Simulation summary

[DLPNO-CCSD(T)/CBS//B3LYP-D4 plus ωB97M-V/SMD solvation] attack of OH⁻ in water that breaks the Si-Si bond (SiH2-SiH2) of cyclic SiH2(SiH2)3 (an a-Si cluster model), 3 further explicit waters, etchant at 1 mol/L, direct path with no adduct (remark: this method missed its lab check): Gibbs energy barrier at 25 °C (largest rise from the reactants or any minimum reached first) = 57.4 kJ/mol, log10 of the Eyring rate per bond in s⁻¹ (25 °C, 1 mol/L of etchant) = 2.7
[ωB97M-V/SMD//B3LYP-D4] Si-Si bond cleavage in SiH(OSiH3)2-SiH3 (a cluster model of the native oxide on silicon) by OH⁻ in aqueous solution, 3 further explicit waters, etchant at 1 mol/L, associative path (remark: this method missed its lab check; rough, as its top isn't a saddle): Gibbs energy barrier at 25 °C (largest rise from the reactants or any minimum reached first) = 41.5 kJ/mol, log10 of the Eyring rate per bond in s⁻¹ (25 °C, 1 mol/L of etchant) = 5.5
[PBE0-D3(BJ)/SMD//B3LYP-D4] HF2⁻-mediated Si–O bond breaking with NH4⁺ participation in the SiO2 model compound Si(OSiH3)F2-OSiH3 in water, 3 further explicit waters, etchant at 1 mol/L, its parts already together, an alternative to the lowest path found, associative path (remark: this method missed its lab check): Gibbs energy barrier at 25 °C (largest rise from the reactants or any minimum reached first) = 43.0 kJ/mol
[ωB97M-V/SMD//B3LYP-D4] aqueous cleavage of the Ge-H bond of GeH(GeH3)2-H (a cluster model of germanium) by F⁻ with NH4⁺, 3 further explicit waters, etchant at 1 mol/L, its parts already together, direct path with no adduct (remark: this method missed its lab check; ωB97M-V's barriers for Ge and SiGe are far above those from measured etch rates): Gibbs energy barrier at 25 °C (largest rise from the reactants or any minimum reached first) = 149.2 kJ/mol, log10 of the Eyring rate per bond in s⁻¹ (25 °C, 1 mol/L of preassociated etchant) = -13.3